Ru(EtCp)2 adsorbed on GaN(0001), with OH on three in four of the top Ga atoms and H2O on the rest, coverage 0.95 per nm², intact by RPBE-D3//r²SCAN+rVV10 (remark: not checked against measurements; the slab has an unscreened polarization field; the surface is metastable, as it has a lower form) → adsorption energy, negative when adsorption is favourable -0.76 eV
Ir(acac)(CO)₂ on the Ir(211) surface with a preadsorbed Si coverage of 2.2 nm⁻², 1.82 nm² cell, acac: acetylacetonate by RPBE//rev-vdW-DF2 (remark: the same calculation in rev-vdW-DF2 missed its lab check on clean surfaces) → surface binding energy of the adsorbate, E_b (negative if bound) -0.93 eV
Si2Cl6 adsorbed on Si-terminated CoSi2(111) precovered with 2.7 (EtCp) per nm², 1.49 nm² cell by optB88-vdW//rev-vdW-DF2 (remark: the same calculation in rev-vdW-DF2 missed its lab check on clean surfaces) → surface binding energy of the adsorbate, E_b (negative if bound) -0.62 eV
CoCp(CO)2 adsorbed on fluorinated rutile TiO2(110), with 5.2 terminal F and 5.2 bridging F per nm², coverage 0.87 per nm², intact by r²SCAN+rVV10 (remark: not checked against measurements; the gap nearly closes, so it's sensitive to the cell and method; depends on the slab's thickness; the surface is metastable, as it has a lower form) → adsorption energy, negative when adsorption is favourable -1.17 eV
Si2H6 adsorbed on Mo(321) precovered with 6.3 I per nm², 1.11 nm² cell by optB88-vdW//rev-vdW-DF2 (remark: the same calculation in rev-vdW-DF2 missed its lab check on clean surfaces; the layer rearranges into a higher form than its reference, and a lower one may exist; an adsorbate has partly split; an adsorbed state may be short-lived; it may split as it lands) → surface binding energy of the adsorbate, E_b (negative if bound) -1.25 eV, ΔΔE_ads vs. clean surface (positive = weaker binding) 1.28 eV
Al(CH₃)₂Cl adsorbed on the CH₂CHCH₂-precovered (3.2 nm⁻²), Al/Ni-terminated NiAl(110) surface, simulation cell of 0.94 nm² in the surface plane by r²SCAN+rVV10//rev-vdW-DF2 (remark: the same calculation in rev-vdW-DF2 missed its lab check on clean surfaces) → surface binding energy of the adsorbate, E_b (negative if bound) -1.40 eV, ΔΔE_ads vs. clean surface (positive = weaker binding) -0.12 eV
MoF6 adsorbed on hydroxylated monoclinic HfO2(001), with 7.6 bridging OH per nm², coverage 0.95 per nm², intact by RPA@PBEsol//r²SCAN+rVV10 (remark: not checked against measurements; at best metastable, as a reacted form is lower in r2SCAN+rVV10) → adsorption energy, negative when adsorption is favourable -1.37 eV
CH3 adsorbed on Al-terminated γ-TiAl(110) precovered with 15.3 Al per nm², simulation cell of 1.37 nm² in the surface plane by RPBE//rev-vdW-DF2 (remark: the same calculation in rev-vdW-DF2 missed its lab check on clean surfaces) → surface binding energy of the adsorbate, E_b (negative if bound) -2.33 eV, ΔΔE_ads vs. clean surface (positive = weaker binding) -0.76 eV
NH₃ adsorbate on Rh(211) with an existing adlayer of 1.7 C5H4Me per nm², simulation cell of 1.78 nm² in the surface plane by r²SCAN+rVV10//rev-vdW-DF2 (remark: the same calculation in rev-vdW-DF2 missed its lab check on clean surfaces; the layer has a lower arrangement that the search missed; the slab's lower magnetic state isn't used) → surface binding energy of the adsorbate, E_b (negative if bound) -1.08 eV
EtCpH adsorbed on Al/Ru-terminated RuAl(110), EtCpH: 1-ethylcyclopentadiene by r²SCAN+rVV10//rev-vdW-DF2 (remark: the same calculation in rev-vdW-DF2 missed its lab check; the slab's lower magnetic state isn't used) → surface binding energy of the adsorbate, E_b (negative if bound) -2.37 eV, formation energy ΔE_f with respect to gaseous CH₄ and H₂ 5.65 eV